Computed values

According to r2SCAN meta-GGA, Ag6TeO6 [R-3] has a m$_{e}$* of 0.57 m0.

At the HSE12s level, Na4Li2PSb [Amm2] shows a m$_{e}$* of 0.15 m0.

At the MS0 level, half-Heusler TiIrAs [F-43m, No. 216] shows a m$_{e}$* of 0.20 m0.

At the r2SCAN meta-GGA level, CsTlZrF6 [P312] shows a m$_{e}$* of 1.34 m0.